According to DD-RSH-CAM with spin-orbit coupling, Ba2CdSe3 (Pnma, #62) has a calculated DD-RSH-CAM minimum direct gap minus fundamental gap of 0.00 eV.